[DFT (r2SCAN)] Zn substituting for Ti at the (131) twin boundary in C54 TiSi2, substituting for Ti 1.0 Å from the boundary plane, one solute atom per 0.73 nm², with a the shortest axis and c the longest (remark: not checked against measurements): impurity segregation energy with respect to a substitutional lattice site in bulk TiSi₂ (negative if bound) = -0.56 eV